Ce₂Cu₃Zn (space group #8) by DFT-PBEsol => V/N 17.7 Å3/atom
ZrTiO₄ (1 0 0) (space group #12), 15.4 Å thin film by DFT-PBE => electron affinity 4.08 eV
GeSiO₄ (space group #14) by MACE-MPA-0+D3(BJ) (machine-learned potential) => ΔEf -2.39 eV atom⁻¹
NbTi₃Si₄ (space group #47), point defect v_Si⁰ (site 2 of 2), 32-atom host supercell, chemical potentials taken from the elemental phases by DFT (LDA) => E_f 2.20 eV